Simulation summary

Formula	Space group	System	Functional	Remark	Result
ordered Ta0.75Nb0.25C	R-3m, rhombohedral	Ti-on-Ta substitution (site 3 of 3), x_Ti = 5.56%	r2SCAN	-	electronic density of states near the Fermi level (within about 0.4 eV) 0.317 states/eV per atom
ordered WSe1.5Te0.5	P1, triclinic	I-on-Se substitution (site 6 of 6), 1 out of 12	HSE06+D3(BJ)	-	computed max. energy gap near EF 1.004 eV; computed gap between the highest occupied and lowest unoccupied levels 0.000 eV
Mg2ZrRh	P4mm, tetragonal	(110) face, 6.9 Å thick film	HSE06	-	electron work function 3.82 eV
ZrSSe	P3m1, trigonal	As-on-Se substitution (site 4 of 4), x_As = 8.33%	r2SCAN+D3(BJ)	-	cell length a 3.722 angstrom; length of lattice vector c 23.90 angstrom; average distance from the impurity site to the 3 nearest atoms 2.658 angstrom; ΔV_atom/V_atom -0.902 %
GeBi4Te7	P-3m1, trigonal	Rh-on-Bi substitution (site 2 of 2), 1 out of 16	vdW-DF3-opt2	doubtful: it includes the strain energy of another functional's geometry	substitution energy E_sub 0.60 eV
Sn2AsTe	R3m, rhombohedral	(11-20) face, 6.1 Å thick film	r2SCAN+rVV10	-	electronic density of states near the Fermi level (within about 0.2 eV) 0.347 states/eV per atom
SnSSe	P63mc	sheet, 1 layer	LAK	-	average electron effective mass 0.35 mₑ
Ni2Ga2Al	-	(11-20)-oriented film, ~8 Å thick, indexed on the ordered crystal's axes, outermost Al replaced by In	PBEsol	-	average nearest-neighbour interatomic distance 2.397 angstrom; geometric thickness (center to center of the outermost atoms) 6.903 angstrom; distance from a substituent to the closest unsubstituted atom of the slab 2.530 angstrom
La3Cu2Sn2	Immm, orthorhombic	(100) face, 4.4 Å thick film	LDA	-	electronic density of states near the Fermi level (within about 0.2 eV) 1.000 states/eV per atom; largest atomic spin magnetic moment 0.000 Bohr magnetons
ScBiO3	P-1, triclinic	neutral Sc on the Bi site, relative to the pure elements, supercell of 30 atoms	TM	doubtful: it includes the strain energy of another functional's geometry	E_form -4.91 eV
Sr4RuFeO8	Cmmm, orthorhombic	neutral H interstitial, simulation box of 28 atoms	PBEsol	doubtful: the cell isn't fully relaxed	electronic density of states near the Fermi level (within about 0.4 eV) 0.398 states/eV per atom; DOS spin polarization near EF -3.97 %; total magnetic moment per cell 8.298 Bohr magnetons; largest atomic spin magnetic moment 3.368 Bohr magnetons
Sc6ZnBi2	P-62m, hexagonal	(10-10) face, 20.2 Å thick film	BEEF-vdW	-	electronic density of states near the Fermi level (within about 0.2 eV) 1.557 states/eV per atom
Ti2Pd9Al	P4/mmm, tetragonal	-	r2SCAN+SOC	-	electronic density of states near the Fermi level (within about 0.4 eV) 0.442 states/eV per atom
cesium hexachloroselenate	Fm-3m, cubic	(110) face, 3.6 Å thick film	optB88-vdW	doubtful: it includes the strain energy of another functional's geometry	surface energy γ 0.27 J m-2
Sc2ZnAl2	P4/mbm, tetragonal	(100) face, 13.1 Å thick film	PET-OMat-S (machine-learned potential)	-	surface energy γ 1.37 J m-2
ordered K0.5Na1.5O	Imma, orthorhombic	-	PBEsol+D3	doubtful: it includes the strain energy of another functional's geometry	formation energy from the elements -1.16 eV atom⁻¹
Ba2SrIn	P4mm	Ca substituting for Ba (12-fold site), 1 in 16	PBEsol	-	electronic density of states near the Fermi level (within about 0.4 eV) 1.175 states/eV per atom
Hf3Co2Au3	P-62m, hexagonal	-	PBEsol	-	atomic volume 16.5 Å^3/atom
Ga5Al3N4P4	R3m	As substituting for N (site 2 of 4), 1 in 12	r2SCAN	-	substitution energy E_sub 0.16 eV
Ru2Co2Cu4Al7Cd	I4mm, tetragonal	pair in the far arrangement	PBEsol	-	electronic density of states near the Fermi level (within about 0.4 eV) 0.343 states/eV per atom
Mg2Sc2Au3Zn	P-4m2, tetragonal	In-on-Mg substitution, 1 out of 8	r2SCAN	-	electronic density of states near the Fermi level (within about 0.4 eV) 0.449 states/eV per atom
MoInO4	Cmmm, orthorhombic	(010) face, 6.8 Å thick film	vdW-DF-C09	-	largest atomic spin magnetic moment 0.527 Bohr magnetons
ordered CsMg0.5Cd0.5As	P-4m2, tetragonal	-	PET-OMat-S (machine-learned potential)	-	G_Hill 12.62 GPa; Young's modulus (Voigt–Reuss–Hill average) 30.61 GPa; elastic tensor component C11 49.74 GPa; elastic tensor component C12 7.52 GPa; elastic tensor component C13 9.76 GPa; elastic tensor component C33 19.58 GPa
NbOBr2	C2	-	rVV10	-	atomic volume 23.2 Å^3/atom
ordered Ba0.5Sr0.5PdGa	P-3m1, trigonal	-	SOGGA	-	electronic density of states near the Fermi level (within about 0.4 eV) 0.721 states/eV per atom
MoNi4	I4/m, tetragonal	(101) face, 6.0 Å thick film	HSE06	-	electron work function 4.72 eV
In4Ga3P7	R3m, rhombohedral	Ge-on-P substitution (site 7 of 7), 1 out of 21	HSE06	-	substitution energy E_sub 1.84 eV
ordered ZnS0.6Se0.4	Imm2, orthorhombic	(100) face, 5.8 Å thick film	r2SCAN	-	surface energy γ 0.52 J m-2
In6TeSe3S4	P1	-	PBEsol	-	atomic volume 24.0 Å^3/atom
Sr4CaO5	I4/m	(110) surface, 22.6 Å film	vdW-DF	-	IP 3.00 eV
PdCuAl2	Fm-3m, cubic	(110) face, 8.5 Å thick film	PBEsol	doubtful	electronic density of states near the Fermi level (within about 0.2 eV) 0.386 states/eV per atom
ordered MoReS2.5Te1.5	Pm, monoclinic	-	LDA	-	electronic density of states near the Fermi level (within about 0.4 eV) 0.419 states/eV per atom